Calculated properties

PET-OMAD-S (machine-learned potential) run on Pb4AsTe2Br (P-1, #2), P-1 ordering finished: isotropic shear modulus μ (Hill approximation) = 18.03 GPa, aggregate Young's modulus Y (VRH) = 46.41 GPa, maximum zone-centre vibrational frequency of the computational cell = 133.9 1/cm, configurational energy (C2/m ordering taken as zero) = -0.876 meV atom⁻¹
DFT-r2SCAN run on Cd3S2Se (P-3m1, #164) finished: isotropic shear modulus μ (Hill approximation) = 36.76 GPa, aggregate Young's modulus Y (VRH) = 95.31 GPa, C11 = 126.2 GPa, C12 = 53.50 GPa, C13 = 54.42 GPa
PET-OMat-S+D3(BJ) (machine-learned potential) run on Ga3InAs3Sb (Cm) finished: isotropic shear modulus μ (Hill approximation) = 31.87 GPa, aggregate Young's modulus Y (VRH) = 80.79 GPa, νH = 0.267, empirically predicted hardness HV = 4.813 GPa, longitudinal wave velocity of the polycrystalline aggregate = 4.304 km s⁻¹, shear sound speed (polycrystalline) = 2.425 km s⁻¹
SevenNet-0 (machine-learned potential) run on Nb2SnO6 (P-3m1) finished: isotropic shear modulus μ (Hill approximation) = 61.50 GPa, aggregate Young's modulus Y (VRH) = 161.5 GPa, C11 = 240.5 GPa, C12 = 129.7 GPa, C13 = 88.80 GPa, C33 = 209.9 GPa
SevenNet-l3i5 (machine-learned potential) run on WMo3Si8 (C2/m) finished: isotropic shear modulus μ (Hill approximation) = 94.90 GPa, aggregate Young's modulus Y (VRH) = 246.8 GPa, νH = 0.301, longitudinal wave velocity of the polycrystalline aggregate = 6.861 km s⁻¹, shear sound speed (polycrystalline) = 3.663 km s⁻¹, θD from the mean sound velocity = 510.1 K
EAM (force field) run on intermetallic Co4Ag (C2, #5) finished: isotropic shear modulus μ (Hill approximation) = 46.60 GPa, aggregate Young's modulus Y (VRH) = 127.6 GPa, νH = 0.369, longitudinal wave velocity of the polycrystalline aggregate = 4.945 km s⁻¹, shear sound speed (polycrystalline) = 2.255 km s⁻¹, θD from the mean sound velocity = 326.5 K
DFT-PBEsol run on lithium strontium gallium phosphide (LiSrGaP2) (I-4m2, #119) finished: isotropic shear modulus μ (Hill approximation) = 28.50 GPa, aggregate Young's modulus Y (VRH) = 73.58 GPa, C11 = 139.3 GPa, C12 = 13.76 GPa, C13 = 29.04 GPa
CHGNet 0.3.0 (machine-learned potential) run on antifluorite Rb2O finished: isotropic shear modulus μ (Hill approximation) = 2.70 GPa, aggregate Young's modulus Y (VRH) = 7.98 GPa, C11 = 67.75 GPa, C12 = 45.79 GPa, C44 = 0.46 GPa, νH = 0.475